| compound | case | theory | remark | result |
|---|---|---|---|---|
| an isolated pair of neutral Pd and Hf atoms | lowest electronic state found, classical scattering by the repulsive part of the potential, by centre-of-mass energy | scalar-relativistic CCSD(T) | not checked against measurements; less sure, as one determinant describes the pair poorly | momentum-transfer cross section at 100 eV 4.81 Å²; momentum-transfer cross section at 300 eV 3.23 Å²; momentum-transfer cross section at 1000 eV 1.93 Å²; momentum-transfer cross section at 3000 eV 1.09 Å² |
| pair of neutral S and Sn atoms in vacuum | lowest-energy state found, classical scattering from the repulsive branch, as a function of c.m. collision energy | scalar-relativistic r2SCAN | not checked against measurements | momentum-transfer cross section at 100 eV 4.14 Å²; momentum-transfer cross section at 300 eV 2.48 Å²; momentum-transfer cross section at 1000 eV 1.31 Å²; momentum-transfer cross section at 3000 eV 0.631 Å² |
| an isolated pair of neutral Ba and Ir atoms | lowest electronic state found, classical scattering by the repulsive part of the potential, by centre-of-mass energy | scalar-relativistic r2SCAN | not checked against measurements | momentum-transfer cross section at 100 eV 5.52 Å²; momentum-transfer cross section at 300 eV 3.78 Å²; momentum-transfer cross section at 1000 eV 2.25 Å²; momentum-transfer cross section at 3000 eV 1.27 Å² |
| an isolated pair of neutral F and Pt atoms | lowest electronic state found, classical scattering by the repulsive part of the potential, by centre-of-mass energy | scalar-relativistic LDA | not checked against measurements | momentum-transfer cross section at 100 eV 3.05 Å²; momentum-transfer cross section at 300 eV 1.91 Å²; momentum-transfer cross section at 1000 eV 1.01 Å²; momentum-transfer cross section at 3000 eV 0.502 Å² |
| pair of neutral Na and Hf atoms in vacuum | lowest-energy state found, classical scattering from the repulsive branch, as a function of c.m. collision energy | scalar-relativistic MP2 | not checked against measurements; less sure, as one determinant describes the pair poorly | momentum-transfer cross section at 100 eV 3.57 Å²; momentum-transfer cross section at 300 eV 2.05 Å²; momentum-transfer cross section at 1000 eV 1.07 Å²; momentum-transfer cross section at 3000 eV 0.534 Å² |
| pair of neutral Ti and Tc atoms in vacuum | lowest-energy state found, classical scattering from the repulsive branch, as a function of c.m. collision energy | scalar-relativistic ωB97M-V | not checked against measurements | momentum-transfer cross section at 100 eV 3.56 Å²; momentum-transfer cross section at 300 eV 2.34 Å²; momentum-transfer cross section at 1000 eV 1.33 Å²; momentum-transfer cross section at 3000 eV 0.675 Å² |
| pair of neutral Li and Re atoms in vacuum | lowest-energy state found, classical scattering from the repulsive branch, as a function of c.m. collision energy | scalar-relativistic r2SCAN | not checked against measurements | momentum-transfer cross section at 100 eV 2.08 Å²; momentum-transfer cross section at 300 eV 1.14 Å²; momentum-transfer cross section at 1000 eV 0.520 Å²; momentum-transfer cross section at 3000 eV 0.220 Å² |
| pair of neutral K and Rb atoms in vacuum | lowest-energy state found, classical scattering from the repulsive branch, as a function of c.m. collision energy | scalar-relativistic ωB97M-V | not checked against measurements | momentum-transfer cross section at 100 eV 4.62 Å²; momentum-transfer cross section at 300 eV 2.59 Å²; momentum-transfer cross section at 1000 eV 1.22 Å²; momentum-transfer cross section at 3000 eV 0.585 Å² |
| pair of neutral Al and Bi atoms in vacuum | lowest-energy state found, classical scattering from the repulsive branch, as a function of c.m. collision energy | scalar-relativistic CCSD(T) | not checked against measurements | momentum-transfer cross section at 100 eV 4.25 Å²; momentum-transfer cross section at 300 eV 2.60 Å²; momentum-transfer cross section at 1000 eV 1.37 Å² |
| isolated system of two neutral germanium atoms | lowest-energy state found, classical scattering from the repulsive branch, as a function of c.m. collision energy | scalar-relativistic CCSD(T) | not checked against measurements | momentum-transfer cross section at 100 eV 3.67 Å²; momentum-transfer cross section at 300 eV 2.34 Å² |
| pair of neutral As and I atoms in vacuum | lowest-energy state found, classical scattering from the repulsive branch, as a function of c.m. collision energy | scalar-relativistic r2SCAN | not checked against measurements | momentum-transfer cross section at 100 eV 5.04 Å²; momentum-transfer cross section at 300 eV 3.12 Å²; momentum-transfer cross section at 1000 eV 1.73 Å²; momentum-transfer cross section at 3000 eV 0.903 Å² |
| an isolated pair of neutral H and Os atoms | lowest electronic state found, classical scattering by the repulsive part of the potential, by centre-of-mass energy | scalar-relativistic CCSD(T) | not checked against measurements | momentum-transfer cross section at 100 eV 1.18 Å²; momentum-transfer cross section at 300 eV 0.588 Å² |
| pair of neutral H and Cs atoms in vacuum | lowest-energy state found, classical scattering from the repulsive branch, as a function of c.m. collision energy | scalar-relativistic Hartree-Fock | not checked against measurements | momentum-transfer cross section at 100 eV 1.42 Å²; momentum-transfer cross section at 300 eV 0.625 Å²; momentum-transfer cross section at 1000 eV 0.222 Å²; momentum-transfer cross section at 3000 eV 0.0716 Å² |
| pair of neutral N and Kr atoms in vacuum | lowest-energy state found, classical scattering from the repulsive branch, as a function of c.m. collision energy | scalar-relativistic LDA | not checked against measurements | momentum-transfer cross section at 100 eV 2.56 Å²; momentum-transfer cross section at 300 eV 1.50 Å²; momentum-transfer cross section at 1000 eV 0.685 Å²; momentum-transfer cross section at 3000 eV 0.299 Å² |
| pair of neutral C and Ni atoms in vacuum | lowest-energy state found, classical scattering from the repulsive branch, as a function of c.m. collision energy | scalar-relativistic LDA | not checked against measurements | momentum-transfer cross section at 100 eV 1.75 Å²; momentum-transfer cross section at 300 eV 1.05 Å²; momentum-transfer cross section at 1000 eV 0.504 Å²; momentum-transfer cross section at 3000 eV 0.208 Å² |
| pair of neutral As and Xe atoms in vacuum | lowest-energy state found, classical scattering from the repulsive branch, as a function of c.m. collision energy | scalar-relativistic ωB97M-V | not checked against measurements | momentum-transfer cross section at 100 eV 5.25 Å²; momentum-transfer cross section at 300 eV 3.19 Å²; momentum-transfer cross section at 1000 eV 1.75 Å²; momentum-transfer cross section at 3000 eV 0.912 Å² |
| pair of neutral K and Cu atoms in vacuum | lowest-energy state found, classical scattering from the repulsive branch, as a function of c.m. collision energy | scalar-relativistic CCSD(T) | not checked against measurements | momentum-transfer cross section at 100 eV 3.20 Å²; momentum-transfer cross section at 300 eV 1.88 Å²; momentum-transfer cross section at 1000 eV 1.00 Å²; momentum-transfer cross section at 3000 eV 0.492 Å² |
| pair of neutral Li and Pb atoms in vacuum | lowest-energy state found, classical scattering from the repulsive branch, as a function of c.m. collision energy | scalar-relativistic LDA | not checked against measurements | momentum-transfer cross section at 100 eV 2.42 Å²; momentum-transfer cross section at 300 eV 1.30 Å²; momentum-transfer cross section at 1000 eV 0.572 Å²; momentum-transfer cross section at 3000 eV 0.240 Å² |
| an isolated pair of neutral Ru and Au atoms | lowest electronic state found, classical scattering by the repulsive part of the potential, by centre-of-mass energy | scalar-relativistic CCSD(T) | not checked against measurements | momentum-transfer cross section at 100 eV 5.23 Å² |
| pair of neutral C and O atoms in vacuum | lowest-energy state found, classical scattering from the repulsive branch, as a function of c.m. collision energy | scalar-relativistic r2SCAN | not checked against measurements | momentum-transfer cross section at 100 eV 1.10 Å²; momentum-transfer cross section at 300 eV 0.623 Å²; momentum-transfer cross section at 1000 eV 0.230 Å²; momentum-transfer cross section at 3000 eV 0.0758 Å² |
| pair of neutral Ag and Os atoms in vacuum | lowest-energy state found, classical scattering from the repulsive branch, as a function of c.m. collision energy | scalar-relativistic LDA | not checked against measurements | momentum-transfer cross section at 100 eV 5.13 Å²; momentum-transfer cross section at 300 eV 3.40 Å²; momentum-transfer cross section at 1000 eV 2.02 Å²; momentum-transfer cross section at 3000 eV 1.15 Å² |
| an isolated pair of neutral Se and Ir atoms | lowest electronic state found, classical scattering by the repulsive part of the potential, by centre-of-mass energy | scalar-relativistic LDA | not checked against measurements | momentum-transfer cross section at 100 eV 4.65 Å²; momentum-transfer cross section at 300 eV 3.11 Å²; momentum-transfer cross section at 1000 eV 1.77 Å²; momentum-transfer cross section at 3000 eV 0.988 Å² |
| pair of neutral Sc and Kr atoms in vacuum | lowest-energy state found, classical scattering from the repulsive branch, as a function of c.m. collision energy | scalar-relativistic LDA | not checked against measurements | momentum-transfer cross section at 100 eV 4.26 Å²; momentum-transfer cross section at 300 eV 2.49 Å²; momentum-transfer cross section at 1000 eV 1.22 Å²; momentum-transfer cross section at 3000 eV 0.595 Å² |
| pair of neutral Se and Cs atoms in vacuum | lowest-energy state found, classical scattering from the repulsive branch, as a function of c.m. collision energy | scalar-relativistic Hartree-Fock | not checked against measurements | momentum-transfer cross section at 100 eV 5.56 Å²; momentum-transfer cross section at 300 eV 3.36 Å²; momentum-transfer cross section at 1000 eV 1.81 Å²; momentum-transfer cross section at 3000 eV 0.941 Å² |
| an isolated pair of neutral Zr and Tl atoms | lowest electronic state found, classical scattering by the repulsive part of the potential, by centre-of-mass energy | scalar-relativistic r2SCAN | not checked against measurements | momentum-transfer cross section at 100 eV 5.62 Å²; momentum-transfer cross section at 300 eV 3.57 Å²; momentum-transfer cross section at 1000 eV 2.05 Å²; momentum-transfer cross section at 3000 eV 1.13 Å² |
| pair of neutral Cr and Pb atoms in vacuum | lowest-energy state found, classical scattering from the repulsive branch, as a function of c.m. collision energy | scalar-relativistic CCSD(T) | not checked against measurements | momentum-transfer cross section at 100 eV 4.94 Å²; momentum-transfer cross section at 300 eV 3.03 Å²; momentum-transfer cross section at 1000 eV 1.65 Å² |
| pair of neutral Re and Hg atoms in vacuum | lowest-energy state found, classical scattering from the repulsive branch, as a function of c.m. collision energy | scalar-relativistic LDA | not checked against measurements | momentum-transfer cross section at 100 eV 5.71 Å²; momentum-transfer cross section at 300 eV 3.77 Å²; momentum-transfer cross section at 1000 eV 2.26 Å²; momentum-transfer cross section at 3000 eV 1.33 Å² |
| pair of neutral Na and Pt atoms in vacuum | lowest-energy state found, classical scattering from the repulsive branch, as a function of c.m. collision energy | scalar-relativistic PBE0 | not checked against measurements | momentum-transfer cross section at 100 eV 3.64 Å²; momentum-transfer cross section at 300 eV 2.22 Å²; momentum-transfer cross section at 1000 eV 1.15 Å²; momentum-transfer cross section at 3000 eV 0.575 Å² |
| pair of neutral H and I atoms in vacuum | lowest-energy state found, classical scattering from the repulsive branch, as a function of c.m. collision energy | scalar-relativistic LDA | not checked against measurements | momentum-transfer cross section at 100 eV 1.22 Å²; momentum-transfer cross section at 300 eV 0.567 Å²; momentum-transfer cross section at 1000 eV 0.210 Å²; momentum-transfer cross section at 3000 eV 0.0681 Å² |
| pair of neutral Co and Ba atoms in vacuum | lowest-energy state found, classical scattering from the repulsive branch, as a function of c.m. collision energy | scalar-relativistic LDA | not checked against measurements | momentum-transfer cross section at 100 eV 4.05 Å²; momentum-transfer cross section at 300 eV 2.68 Å²; momentum-transfer cross section at 1000 eV 1.53 Å²; momentum-transfer cross section at 3000 eV 0.814 Å² |
| an isolated pair of neutral N and Hf atoms | lowest electronic state found, classical scattering by the repulsive part of the potential, by centre-of-mass energy | scalar-relativistic Hartree-Fock | not checked against measurements | momentum-transfer cross section at 100 eV 2.66 Å²; momentum-transfer cross section at 300 eV 1.65 Å²; momentum-transfer cross section at 1000 eV 0.842 Å²; momentum-transfer cross section at 3000 eV 0.402 Å² |
| pair of neutral Li and Ag atoms in vacuum | lowest-energy state found, classical scattering from the repulsive branch, as a function of c.m. collision energy | scalar-relativistic r2SCAN | not checked against measurements | momentum-transfer cross section at 100 eV 2.02 Å²; momentum-transfer cross section at 300 eV 1.05 Å²; momentum-transfer cross section at 1000 eV 0.456 Å²; momentum-transfer cross section at 3000 eV 0.182 Å² |